DFT results

GeHfN₈Si₄ (F4̄3m) by GFN1-xTB (tight binding) -> bulk modulus 193 GPa
C₃Li₂Sn₂ (R3m) by PET-OMat-S (machine-learned potential) -> volume 14.4 Å³ per atom